Crystal	Symmetry	Case	Method	Density of states within about 0.2 eV of the Fermi level [states/eV per atom]
TaW₂MoN₄	P3m1, trigonal	(11-20) surface, 7.2 Å film	DFT (r2SCAN)	0.550